DFT results

tetragonal ZnZr4In5 (P4/mmm, no. 123) by GGA-PBEsol => incompressibility 91 GPa
C3H20Cl2N2O5Pt (P-1), at 1 GPa by MACE-MPA-0+D3(BJ) (machine-learned potential) => lowest optical-branch frequency at the BZ center (negative for an imaginary mode) -116.5 cm⁻¹
Mg3Y2O6 (R3m) by r²SCAN => mean atomic volume 13.6 A^3/atom
cubic Fe7Ru (Fm-3m, no. 225) by GGA-PBEsol => formation energy per atom 0.09 eV per atom
ZnNiO2 (R3m), spins parallel by BEEF-vdW => magnetization M 0.50 μB/atom
BaLaTi2C5 (P4/mmm) by SevenNet-l3i5 (machine-learned potential) (remark: without LO-TO splitting) => highest Γ-point phonon frequency 641 cm⁻¹
tetragonal La2TiZnSb2O2 (P-4m2, no. 115) by SevenNet-l3i5 (machine-learned potential) (remark: without LO-TO splitting) => highest Γ-point phonon frequency 375 cm⁻¹
VZnCd2Al3 (C2/m) by r²SCAN => computed band-gap energy 0.00 eV
Ba5YC6 (C2/m) by GGA-PBEsol => mean first-shell distance at the C site 2.418 Å
Co2Ag2Ni (I4mm) by HSE => near-Fermi-level density of states (DOS, window half-width ≈ 0.2 eV) 0.318 states/eV per atom, spin polarization near the Fermi level -33.97 %, highest spin magnetic moment among all atomic sites 2.097 Bohr magnetons
In4NAsP2 (P3m1) by HSE => computed band-gap energy 0.00 eV
hexagonal TiZnAl (P63/mmc, no. 194), uniaxial [1-100] strain of -2% by MACE-MPA-0 (machine-learned potential) => mean atomic volume 15.1 A^3/atom